compound	symmetry	case	method	remark	workfunction [eV]	experimental value
HfC	-	(110)-oriented slab, about 10 Å thick, with S for the outermost C	SCAN	-	3.58	-
TaGeSi	P3212	(0001) face, 4.4 Å film	GGA-PBE	-	4.43	-
MoN	-	(11-20)-oriented slab, about 9 Å thick	r²SCAN	-	4.34	-
NiCdSn2	P-3m1	(10-10) surface, 7.3 Å film	vdW-DF2	-	4.14	-
Co2B	I4/mcm	(101) face, 7.9 Å film	GGA-PBE	-	4.43	-
FeB	Cmcm	(001) face, 5.9 Å film	GGA-PBE	-	5.00	FeB (Pnma): work function 3.6 eV
GeSb2S4	-	neutral sulfur-on-antimony antisite (site 2 of 2) in a sheet, 28-atom cell	DFT-LDA	doubtful	6.05	-
Zr3CN2	P-3m1	(10-10) face, 8.5 Å film	RPBE	-	3.46	-
Cr3Si	Fm-3m	(110) surface, 8.0 Å film	GGA-PBEsol	doubtful	4.70	Cr3Si (phase not stated): work function 3.23 eV (1400 K, thermionic emission)
rock-salt LuBi	Fm-3m	(001) face, 18.4 Å film	GGA-PBEsol	-	4.12	-
NbP	I41md	(110) face, 7.0 Å film	DFT-LDA	-	4.21	-
Ca2Au2Pb	P4/mbm	(100) face, 7.9 Å film	DFT-LDA	-	3.01	-
BiAs	C2/m	(100) face, 3.6 Å film	GGA-PBEsol	-	4.67	-
GeGa2Te4	R3m	2D sheet, 1 layer	DFT-LDA	doubtful	5.07	-
ZrTaNb2N4	P3m1	(11-20) surface, 4.5 Å film	r²SCAN+D3(BJ)-ATM	-	3.96	-
Hg2PI	R3m	2D sheet, 1 layer	DFT-LDA	doubtful	4.27	-
ε-Au3In	-	(100) face, 9.4 Å film	GGA-PBEsol	-	4.92	-
Li3Ga2	R-3m	(0001) face, 4.6 Å film	GGA-PBEsol	doubtful	2.73	-
VNbCN	P3m1	(11-20) face, 7.2 Å film	GGA-PBEsol	-	3.98	-
HfTaSe4	P2/m	2D sheet, 4 layers	PBE+D3(BJ)	-	4.83	-
Ru2GeSi	P21	(100) surface, 14.4 Å film	r²SCAN	-	4.59	-
Mg2PtAg	P4/mmm	(110) face, 8.8 Å film	GGA-PBE	-	4.04	-
Ta2NbSi6	-	(001)-oriented slab, about 13 Å thick ({0001} on the underlying hexagonal axes), with W for the outermost Ta	WC	-	4.57	-
VSnS4	P2/m	2D sheet, 2 layers	PBE+D3(BJ)	-	5.97	-
NiFe	-	(001)-oriented slab, about 9 Å thick ({10-10} on the underlying hexagonal axes)	GGA-PBEsol	-	4.64	-
cementite-type Pd3P	-	(010) face, 11.1 Å film	GGA-PBE	-	4.31	-
B2 RuTi	Pm-3m	(110) face, 8.7 Å film	r²SCAN+rVV10	-	4.71	-
RhIrO4	Cmmm	(100) surface, 9.6 Å film	GGA-PBE	-	6.31	-
GePtS2Se2	-	selenium-site chlorine in a sheet, 1 in 12	GGA-PBEsol	doubtful	4.87	-
NbSb2	C2/m	(110) face, 6.7 Å film	GGA-PBEsol	-	4.69	-
η-Hf3N2	R-3m	(11-20) face, 11.2 Å film	r²SCAN	-	3.14	-
IrPtGe2	Pmc21	(010) face, 6.3 Å film	GGA-PBE	-	4.68	-